r²SCAN run on Zn substituting for Al at the Σ5 (310)[001] symmetric tilt grain boundary in L1_2-Al3Sc, energetically preferred site, 1.06 nm² of boundary area per solute atom finished: shortest Zn-Al distance from the solute = 2.61 Å, shortest Zn-Sc distance from the solute = 3.00 Å, Bader charge of the Zn solute = -1.00 e, Voronoi volume of the Zn solute = 16.6 Å³